Calculated properties

Q: What does r²SCAN+rVV10//rev-vdW-DF2 give for Ir(CH$_{2}$CHCH$_{2}$)(CO)$_{3}$(ads) on IrAl(110) with Al/Ir termination (remark: the same calculation in rev-vdW-DF2 missed its lab check on binding energies; some starts fell apart, so it may be short-lived)?
A: The ΔG$_{ads}$ (harmonic approximation, 200 °C, 10 Pa) is -2.47 eV, the ΔG$_{ads}$ (harmonic approximation, 300 °C, 10 Pa) is -2.15 eV and the ΔG$_{ads}$ (harmonic approximation, 400 °C, 10 Pa) is -1.83 eV.

Q: What does RPBE//rev-vdW-DF2 give for I2(ads) on NiSi(111) with Ni/Si termination (remark: the same calculation in rev-vdW-DF2 missed its lab check on binding energies; some starts fell apart, so it may be short-lived)?
A: The ΔG$_{ads}$ (harmonic approximation, 200 °C, 10 Pa) is 0.64 eV, the ΔG$_{ads}$ (harmonic approximation, 300 °C, 10 Pa) is 0.87 eV and the ΔG$_{ads}$ (harmonic approximation, 400 °C, 10 Pa) is 1.09 eV.

Q: What does rev-vdW-DF2 give for surface-bound Al(CH$_{3}$CH(CH$_{2}$)CH$_{3}$)F$_{2}$ on NiAl (110), Al/Ni-terminated (remark: this method missed its lab check on binding energies)?
A: The ΔG$_{ads}$ (harmonic approximation, 200 °C, 10 Pa) is -0.50 eV, the ΔG$_{ads}$ (harmonic approximation, 300 °C, 10 Pa) is -0.21 eV and the ΔG$_{ads}$ (harmonic approximation, 400 °C, 10 Pa) is 0.07 eV.

Q: What does rev-vdW-DF2 give for CH$_{3}$ adsorbed on the Ru (0001) facet (remark: this method missed its lab check on binding energies)?
A: The ΔG$_{ads}$ (harmonic approximation, 200 °C, 10 Pa) is -1.27 eV, the ΔG$_{ads}$ (harmonic approximation, 300 °C, 10 Pa) is -1.02 eV and the ΔG$_{ads}$ (harmonic approximation, 400 °C, 10 Pa) is -0.78 eV.

Q: What does optB88-vdW//rev-vdW-DF2 give for BH$_{2}$OH adsorbed on the Mo (111) facet (remark: the same calculation in rev-vdW-DF2 missed its lab check on binding energies)?
A: The ΔG$_{ads}$ (harmonic approximation, 200 °C, 10 Pa) is -0.53 eV, the ΔG$_{ads}$ (harmonic approximation, 300 °C, 10 Pa) is -0.27 eV and the ΔG$_{ads}$ (harmonic approximation, 400 °C, 10 Pa) is -0.01 eV.

Task: estimate the rev-vdW-DF2 result for BBr$_{3}$ adsorbed on the W (110) facet (remark: this method missed its lab check on binding energies; some starts fell apart, so it may be short-lived).
Answer: ΔG$_{ads}$ (harmonic approximation, 200 °C, 10 Pa) 0.47 eV, ΔG$_{ads}$ (harmonic approximation, 300 °C, 10 Pa) 0.72 eV and ΔG$_{ads}$ (harmonic approximation, 400 °C, 10 Pa) 0.96 eV

Task: estimate the optB88-vdW//rev-vdW-DF2 result for SiI$_{2}$ adsorbed on the Si-terminated (10$\bar{1}$1) surface of hexagonal MoSi$_{2}$ (remark: the same calculation in rev-vdW-DF2 missed its lab check on binding energies; the surface itself rearranges).
Answer: ΔG$_{ads}$ (harmonic approximation, 200 °C, 10 Pa) -1.27 eV, ΔG$_{ads}$ (harmonic approximation, 300 °C, 10 Pa) -0.99 eV and ΔG$_{ads}$ (harmonic approximation, 400 °C, 10 Pa) -0.72 eV

Task: estimate the RPBE//rev-vdW-DF2 result for MoOCl adsorbed on the Si-terminated Mo$_{3}$Si(110) surface (remark: the same calculation in rev-vdW-DF2 missed its lab check on binding energies).
Answer: ΔG$_{ads}$ (harmonic approximation, 200 °C, 10 Pa) -2.49 eV, ΔG$_{ads}$ (harmonic approximation, 300 °C, 10 Pa) -2.20 eV and ΔG$_{ads}$ (harmonic approximation, 400 °C, 10 Pa) -1.92 eV